{"formula": "ordered Cr₄Al₀.₅In₀.₅", "sg": "P1̄", "xc": "rev-vdW-DF2", "remark": "not the ground state; doubtful: it includes the strain energy of another functional's geometry", "energy of mixing from Cr4Al and Cr4In in the I4/m structure [meV/atom]": 15.26}